- Ag<sub>2</sub>In<sub>2</sub>SeTe<sub>3</sub> in C2, +2.4% biaxial (001) strain at constant perpendicular cell length: PET-MAD-S 1.6+D3(BJ) (machine-learned potential) E<sub>strain</sub> 10.48 meV per atom, average in-plane normal stress (+ tensile, − compressive) 2.098 GPa
- Mo in Fm-3m: DFT-r2SCAN DOS within ~0.2 eV of E<sub>F</sub> 1.219 states/eV per atom, average electron speed at the Fermi level 5.560 10⁵ m/s
- Sr<sub>2</sub>ScCoO<sub>5</sub> in Ima2: PBE+U V/N 14.5 Å³ per atom
- AlSiGeTaO8 in I-4m2, -0.5% biaxial strain in the (001) plane: PET-OMat-S (machine-learned potential) V/N 10.3 Å³ per atom
- lithium niobite (LiNbO<sub>2</sub>): PBE+SOC orientationally averaged effective hole mass (harmonic average) 0.679 m₀
- ZrTa<sub>2</sub>MoSi<sub>8</sub> in C222: DFT-r2SCAN DOS within ~0.4 eV of E<sub>F</sub> 0.344 states/eV per atom
- ordered ZnS<sub>0.5</sub>Se<sub>0.5</sub> in P4/mmm: DFT-PBEsol DOS within ~0.2 eV of E<sub>F</sub> 0.164 states/eV per atom, modulus of rigidity (Hill average) 52.98 GPa, E<sub>VRH</sub> 134.2 GPa, C<sub>11</sub> 163.4 GPa, C<sub>12</sub> 70.96 GPa, C<sub>13</sub> 55.02 GPa
- Heusler VMn2Al in Fm-3m: DFT-r2SCAN (remark: doubtful) V/N 13.9 Å³ per atom